First-principles data

Zr2NbN3 [No. 164], (10-10) facet, 5.6 Å thick film by PBE -> DOS near EF (about ±0.2 eV) 0.680 states/eV per atom